Calculated properties

formula; system; theory; remark; relative energy (vs. this slab's lowest-energy structure found) [meV per cation]
isolated slab with 8 metal-atom layers built from bulk P42/nmc ZrO2 in the (100) orientation; indexed on a 3.6 × 3.6 × 5.2 Å cell, with 1 × (3 O replaced by 2 N) on each face per 37 Å² cell; r2SCAN+rVV10; "not checked against measurements; it may have no barrier to the lower form; only metastable"; 21